HSE06 gives a 2D sheet of InTe (+1% in-plane biaxial strain) a calculated smallest direct gap of 1.861 eV.